Computed values

Crystal	Symmetry	Theory	Result
La4AuZn3	P4/mmm, tetragonal	r²SCAN	density of states at the Fermi level 0.90 per eV per atom
La2CuSnS5	Cmc21, orthorhombic	HSE	calculated band-gap energy 0.00 eV
LiPaMoO4	C2/m, monoclinic	r2SCAN+U	heat of formation -2.72 eV/atom
La3BiSe6	Cmc21, orthorhombic	r2SCAN+rVV10	m*_DOS (electrons) 1.6 mₑ; effective density of states for electrons at T = 300 K 5.3e+19 cm⁻³; energy separation between the two lowest conduction bands 0.29 eV; mh* 1.9 mₑ; mh* (DOS) 3.8 mₑ; VB effective density of states at 300 K 1.9e+20 cm⁻³